UO₂F₂ (uranyl fluoride) [No. 166], (0001) slab / r2SCAN+rVV10 / ionization energy 9.14 eV
SmMnSbO [No. 129] / HSE (remark: 4f levels left out) / calculated band gap 1.01 eV
ordered Bi₂Te₁.₅S₁.₅ [No. 160] / r2SCAN+rVV10 / energy of formation -0.35 eV/atom
Ca₄MgSn₃ [No. 140] / r2SCAN+rVV10 / lowest plasma frequency of any direction 0.77 eV / highest plasma frequency of any direction 2.21 eV / plasma frequency along a 2.21 eV / plasma frequency along b 2.21 eV / plasma frequency along c 0.77 eV / root-mean-square Fermi velocity 4.68 10⁵ m/s
Ti₆N₅ [No. 12] / r²SCAN / density 5.23 g/cm³ / energy above competing phases -31 meV/atom / cohesive energy 6.59 eV/atom / states at Fermi level 0.45 per eV per atom
PbLa3O6 [R-3] / HSE / calculated band gap 3.12 eV
VN (vanadium nitride) [No. 225] / GGA-PBEsol / density 6.39 g/cm³ / energy above competing phases 210 meV/atom / states at Fermi level 0.82 per eV per atom; vs experiment: density = 6.04 g/cm³ (cubic)
Hf₃InC₂ MAX phase / r²SCAN / energy of formation -0.94 eV/atom
double perovskite Ca₂FeIrO₆ / time-dependent r2SCAN / main peak of electron energy loss by TDDFT 35.8 eV
ScZr₂In [No. 139] / r2SCAN+rVV10 / volume 22.3 Å³/atom
tetragonal Heusler Rh₂FeSn / r²SCAN / volume 14.9 Å³/atom
Sr₆Sn₂ON [No. 225] / Meep, on r2SCAN / wire-grid extinction ratio at 248 nm 17.1 dB / wire-grid transmittance at 248 nm 41 %